Task: estimate the LAK on r²SCAN geometries result for an O atom (bonded to 1 In and 2 Ga at 1.88 to 2.08 Å) in glassy InGaZnO4 (pristine, quenched model 3) (remark: such values missed their lab check; a learned potential made the glass).
Answer: C_Q(¹⁷O) 2.89 MHz